Within r2SCAN+rVV10//rev-vdW-DF2, C6* (chain) → 2 CCC* on Mo(321) (chain-C6: a chain of bare carbon atoms) (remark: the same calculation in rev-vdW-DF2 missed its lab check) is found to have a reaction barrier measured from the adsorbed reactant of 0.98 eV. the reaction cyclo[CH2CH2CH2CHCH]* → cyclo[CH2CH2CHCHCH]* + H* on Ru(10-11) was studied in r2SCAN+rVV10//rev-vdW-DF2 (remark: the same calculation in rev-vdW-DF2 missed its lab check), where its reaction barrier measured from the adsorbed reactant equals 0.09 eV and its apparent activation energy relative to the gas-phase reactant equals -2.01 eV.